Relaxed structures from a DFT study of N2H4 adsorbed on bare monoclinic HfO2(001)

They can include metastable forms and reference structures, such as a clean host or a free molecule. Learned potentials proposed many of the starting structures, and made any amorphous part.

A slab (H4Hf32N2O64), relaxed in r2SCAN+rVV10 with the first 24 atoms held:
102
Lattice="10.179 0 0 0 10.3684 0 0 0 27" pbc="T T F"
O 4.043 3.686 5
O 9.132 3.686 5
O 4.043 8.87 5
O 9.132 8.87 5
O 1.29 1.035 5.263
O 6.38 1.035 5.263
O 1.29 6.219 5.263
O 6.38 6.219 5.263
Hf 2.806 4.949 5.895
Hf 7.896 4.949 5.895
Hf 2.806 10.133 5.895
Hf 7.896 10.133 5.895
Hf 0.106 2.399 6.099
Hf 5.196 2.399 6.099
Hf 0.106 7.583 6.099
Hf 5.196 7.583 6.099
O 1.55 3.67 6.667
O 6.64 3.67 6.667
O 1.55 8.854 6.667
O 6.64 8.854 6.667
O 3.633 1.3 6.998
O 8.723 1.3 6.998
O 3.633 6.484 6.998
O 8.723 6.484 6.998
O 3.923 3.964 7.596
O 9.014 3.968 7.594
O 3.925 9.151 7.592
O 9.019 9.15 7.589
O 0.874 1.6 7.987
O 5.96 1.605 7.992
O 0.875 6.785 7.982
O 5.964 6.783 7.986
Hf 2.461 2.816 8.477
Hf 7.552 2.817 8.47
Hf 2.461 8.002 8.472
Hf 7.557 7.999 8.467
Hf 4.744 0.237 8.817
Hf 9.836 0.236 8.82
Hf 4.747 5.42 8.815
Hf 9.834 5.427 8.817
O 1.229 4.182 9.291
O 6.314 4.17 9.297
O 1.231 9.363 9.296
O 6.33 9.375 9.274
O 3.191 1.312 9.73
O 8.283 1.323 9.728
O 3.198 6.502 9.727
O 8.289 6.509 9.721
O 3.58 3.847 10.218
O 8.665 3.865 10.209
O 3.594 9.044 10.199
O 8.689 9.053 10.197
O 0.462 1.016 10.649
O 0.479 6.213 10.637
O 5.548 6.178 10.641
O 5.536 0.989 10.67
Hf 7.121 4.943 11.121
Hf 2.044 4.956 11.116
Hf 7.13 10.124 11.108
Hf 2.065 10.159 11.116
Hf 4.308 2.357 11.494
Hf 9.393 2.37 11.462
Hf 4.322 7.556 11.457
Hf 9.438 7.577 11.461
O 0.78 3.625 11.937
O 5.957 8.71 11.897
O 5.898 3.581 11.967
O 0.843 8.801 11.963
O 7.917 1.22 12.35
O 7.97 6.41 12.329
O 2.815 1.253 12.359
O 2.843 6.432 12.354
O 3.136 3.912 12.916
O 8.227 3.885 12.937
O 3.193 9.097 12.91
O 8.282 9.062 12.902
O 5.243 6.662 13.249
O 0.098 1.542 13.272
O 5.195 1.522 13.336
O 0.168 6.743 13.28
Hf 1.564 2.808 13.807
Hf 6.651 2.791 13.845
Hf 6.745 7.899 13.768
Hf 1.623 8.023 13.825
Hf 9.032 0.248 14.03
Hf 3.968 5.421 14.036
Hf 9.107 5.413 14.013
Hf 3.959 0.209 14.16
O 5.616 9.261 14.603
O 0.407 4.175 14.698
O 5.457 4.15 14.699
O 0.381 9.357 14.696
O 2.639 1.578 14.932
O 7.864 6.632 14.942
O 7.806 1.502 14.958
O 2.756 6.703 14.968
N 2.981 9.395 15.985
H 2.072 9.789 16.216
H 3.087 8.438 16.321
N 4.045 10.277 16.433
H 4.851 9.723 16.701
H 3.722 0.54 17.157
